Calculated properties

Task: estimate the r2SCAN meta-GGA result for an In atom (bonded to 6 O; 2.49 Å from the defect) at interstitial H (charge +1; as a hydroxyl; nearest metals In at 2.5 Å, Zn at 2.5 Å, Zn at 2.7 Å, Zn at 2.7 Å and In at 2.7 Å) in amorphous InGaZnO4 (cooled at 270 K/ps) (remark: such values missed their lab check, which had only other elements; a learned potential made the glass).
Answer: quadrupole coupling C_Q of ¹¹⁵In -100 MHz and field-gradient asymmetry η 0.75